Calculated properties

r²SCAN+rVV10 predicts that an unsupported (001) nanosheet comprising 6 cationic layers of t-Hf0.5Zr0.5O2 (P42/nmc) (indexed with a = 3.6 Å, b = 3.6 Å, c = 5.2 Å, Hf and Zr on alternating planes, each surface with 2 × (2 F in place of one O) per 26 Å²) (remark: not checked against measurements; it may have no barrier to the lower form; only metastable) has a mean bond length of F bound to 3 cations (inside the film) of 2.23 Å and a mean Bader charge of F bound to 3 cations (inside the film) of -0.80 e.